formula; space group; system; functional; remark; substitution energy [eV]
triclinic GaIn₃P₄; P1; titanium incorporated on the indium sublattice (TiIn) (site 3 of 3), 1 in 12; DFT (r2SCAN); -; -0.18
tetragonal Co₆NbTi; P4/mmm; tantalum incorporated on the niobium sublattice (TaNb), 1 in 4; revTPSS; doubtful: it includes the strain energy of another functional's geometry; -0.43
HfC; P63mc; B substituting for C (site 2 of 2), 1 in 16; DFT-PBE; doubtful; 2.43
β-O₂Sb; -; germanium incorporated on the antimony sublattice (GeSb) (4-fold site), 1 in 12; DFT-PBEsol; -; 1.10
hexagonal NY; P6₃/mmc; silicon incorporated on the nitrogen sublattice (SiN), 1 in 24; AM05; doubtful: it includes the strain energy of another functional's geometry; 6.01
SnGe5Si2; P3m1; As substituting for Si (site 2 of 2), 1 in 8; DFT-PBEsol; -; 0.28
trigonal Ge₅Sn₃; P3m1; indium incorporated on the tin sublattice (InSn) (site 1 of 3), 1 in 12; PBE+D3(BJ); -; 0.30
orthorhombic O₆Pb₂TiZr; Pmm2; nitrogen incorporated on the oxygen sublattice (NO) (next to 2 Ti), 1 in 24; SevenNet-l3i5+D3(BJ) (machine-learned potential); -; 4.02